{"compound": "tetragonal Pd5CuAs (palladium copper arsenide)", "space_group": "P4/mmm", "method": "r2SCAN", "mean imaginary part of the interband dielectric function from 800 to 2500 nm": 35}
{"compound": "tetragonal V2ZnAl intermetallic", "space_group": "P4/mmm", "method": "r2SCAN", "mean imaginary part of the interband dielectric function from 800 to 2500 nm": 16}
{"compound": "tetragonal CaMg2 intermetallic", "space_group": "I4/mmm", "method": "r2SCAN", "mean imaginary part of the interband dielectric function from 800 to 2500 nm": 31}
{"compound": "rhombohedral FrAmTe2 (francium americium telluride)", "space_group": "R-3m", "method": "r2SCAN+rVV10", "mean imaginary part of the interband dielectric function from 800 to 2500 nm": 1.9}
{"compound": "monoclinic Rh6PtGa intermetallic", "space_group": "C2/m", "method": "r2SCAN", "mean imaginary part of the interband dielectric function from 800 to 2500 nm": 109}
{"compound": "HfZrPd2Cu2In2", "space_group": "P-4m2", "method": "r2SCAN", "mean imaginary part of the interband dielectric function from 800 to 2500 nm": 26}
{"compound": "tetragonal ScMnCoC2 (scandium manganese cobalt carbide)", "space_group": "I-4m2", "method": "r2SCAN", "mean imaginary part of the interband dielectric function from 800 to 2500 nm": 23}
{"compound": "hexagonal Hf3NiPt2Zn3 intermetallic", "space_group": "P-62m", "method": "r2SCAN", "mean imaginary part of the interband dielectric function from 800 to 2500 nm": 37}
{"compound": "tetragonal ZrIr3Al2 intermetallic", "space_group": "P4/mmm", "method": "r2SCAN", "mean imaginary part of the interband dielectric function from 800 to 2500 nm": 10}
{"compound": "LaRh2Bi3", "space_group": "Pmc21", "method": "r2SCAN", "mean imaginary part of the interband dielectric function from 800 to 2500 nm": 41}
{"compound": "orthorhombic CaMnB4 (calcium manganese boride)", "space_group": "Cmmm", "method": "r2SCAN", "mean imaginary part of the interband dielectric function from 800 to 2500 nm": 15}
{"compound": "ThIr2Ge2", "space_group": "P4/nmm", "method": "r2SCAN", "mean imaginary part of the interband dielectric function from 800 to 2500 nm": 23}
{"compound": "Sn3SbAs4", "space_group": "Cmmm", "method": "r2SCAN", "mean imaginary part of the interband dielectric function from 800 to 2500 nm": 28}
{"compound": "ScAs", "space_group": "P63/mmc", "method": "r2SCAN", "mean imaginary part of the interband dielectric function from 800 to 2500 nm": 12}
{"compound": "Hf2Ni3Si4", "space_group": "Cmce", "method": "r2SCAN", "mean imaginary part of the interband dielectric function from 800 to 2500 nm": 32}
{"compound": "orthorhombic Pd2Pt2Cu intermetallic", "space_group": "Immm", "method": "r2SCAN", "mean imaginary part of the interband dielectric function from 800 to 2500 nm": 72}
{"compound": "Sc5Zn4Al", "space_group": "P4/mmm", "method": "r2SCAN", "mean imaginary part of the interband dielectric function from 800 to 2500 nm": 13}
{"compound": "hexagonal Mg4RuIrGe2 (magnesium ruthenium iridium germanide)", "space_group": "P-6m2", "method": "r2SCAN", "mean imaginary part of the interband dielectric function from 800 to 2500 nm": 15}
{"compound": "orthorhombic FeNi4Ir intermetallic", "space_group": "Cmmm", "method": "r2SCAN", "mean imaginary part of the interband dielectric function from 800 to 2500 nm": 63}
{"compound": "MnPdTe2", "space_group": "R3m", "method": "r2SCAN+rVV10", "mean imaginary part of the interband dielectric function from 800 to 2500 nm": 20}
{"compound": "tetragonal V3B2 (vanadium boride)", "space_group": "P4/mbm", "method": "r2SCAN", "mean imaginary part of the interband dielectric function from 800 to 2500 nm": 40}
{"compound": "tetragonal Ba2NiO4 (barium nickel oxide)", "space_group": "I4/mmm", "method": "r2SCAN+U", "mean imaginary part of the interband dielectric function from 800 to 2500 nm": 4.7}
{"compound": "monoclinic TaRh2Ir8 intermetallic", "space_group": "C2/m", "method": "r2SCAN", "mean imaginary part of the interband dielectric function from 800 to 2500 nm": 98}
{"compound": "tetragonal YFeRuP2 (yttrium iron ruthenium phosphide)", "space_group": "I-4m2", "method": "r2SCAN", "mean imaginary part of the interband dielectric function from 800 to 2500 nm": 24}
{"compound": "Y3PtIn5", "space_group": "P-62m", "method": "r2SCAN", "mean imaginary part of the interband dielectric function from 800 to 2500 nm": 26}
{"compound": "monoclinic Pd8Bi2As (palladium bismuth arsenide)", "space_group": "C2/m", "method": "r2SCAN", "mean imaginary part of the interband dielectric function from 800 to 2500 nm": 41}
{"compound": "YbZnSn", "space_group": "P63mc", "method": "r2SCAN", "mean imaginary part of the interband dielectric function from 800 to 2500 nm": 21}
{"compound": "NbPdCu", "space_group": "P-6m2", "method": "r2SCAN", "mean imaginary part of the interband dielectric function from 800 to 2500 nm": 29}
{"compound": "tetragonal Nb2Co2Au intermetallic", "space_group": "P4/mbm", "method": "r2SCAN", "mean imaginary part of the interband dielectric function from 800 to 2500 nm": 37}
{"compound": "tetragonal Ce2Sc2Si2C", "space_group": "I4/mmm", "method": "r2SCAN", "mean imaginary part of the interband dielectric function from 800 to 2500 nm": 18}
{"compound": "Pd4PtSb2", "space_group": "P4/mmm", "method": "r2SCAN", "mean imaginary part of the interband dielectric function from 800 to 2500 nm": 25}
{"compound": "orthorhombic TiAs2 (titanium diarsenide)", "space_group": "Pnma", "method": "r2SCAN", "mean imaginary part of the interband dielectric function from 800 to 2500 nm": 30}